1. cubic CdTe, +1.5% shear deformation between [110] and [001]: PET-OMAD-S (machine-learned potential) energy relative to the unstrained cell 0.435 meV/atom, shear stress 0.281 GPa
2. Pb<sub>2</sub>SnSSe<sub>2</sub> in P-3m1, biaxially strained by -1% in the (10-10) plane: optB86b-vdW energy relative to the unstrained cell 1.497 meV/atom, mean in-plane stress, positive in tension -0.830 GPa
3. Au<sub>4</sub>AgIn in C2/m, +1.6% uniaxial deformation along [001], cell otherwise fixed: PET-OMAD-S (machine-learned potential) energy relative to the unstrained cell 2.100 meV/atom, uniaxial stress, positive in tension 2.338 GPa
4. NaCdPO<sub>4</sub> in I-4, biaxially strained by +1.5% in the (100) plane: LDA energy relative to the unstrained cell 1.444 meV/atom, mean in-plane stress, positive in tension 1.037 GPa
5. AlB<sub>3</sub>N<sub>4</sub> in P-43m, +3% uniaxial deformation along [111], cell otherwise fixed: r2SCAN energy relative to the unstrained cell 12.79 meV/atom, uniaxial stress, positive in tension 19.32 GPa
6. Ta<sub>5</sub>Rh in P4/mmm, biaxially strained by -2% in the (001) plane: PBEsol (remark: doubtful) energy relative to the unstrained cell 13.00 meV/atom
7. InAl<sub>3</sub>Sb<sub>2</sub>P<sub>2</sub> in P3m1, +1% [1-100] uniaxial strain: revTPSS energy relative to the unstrained cell 0.635 meV/atom, uniaxial stress, positive in tension 0.854 GPa
8. InGa<sub>3</sub>PSb<sub>2</sub>As in Pmm2, -3% [001] uniaxial strain: LDA energy relative to the unstrained cell 4.417 meV/atom, uniaxial stress, positive in tension -1.714 GPa